Calculated properties

We ran DFT-r2SCAN on the 197Au Mössbauer spectrum of CaLaPtAu in Amm2, No. 38 and found that its quadrupolar splitting for Au is -0.96 mm/s, its principal component of the electric field gradient at the gold site is -8.55 ×10²¹ V/m² and its EFG asymmetry parameter η at the Au site is 0.57.